First-principles data

Within rev-vdW-DF2, a bilayer of α-In2Se3 (fourfold side up) on α-In2Se3 (fourfold side down) midway between AbBcA BaCcB and AbBcA CbAaC stacking (P<sub>⊥</sub> = 1 GPa, sites bottom → top, anions uppercase) (remark: not checked against measurements; a layer's own planes slip at some shifts, so it may keep its form only by symmetry; sensitive to the choice of valence shells) is found to have an energy (enthalpy) relative to AbBcA BaCcB stacking of 36.22 meV per unit cell and an interlayer spacing d (between the facing atomic planes) of 2.879 Å.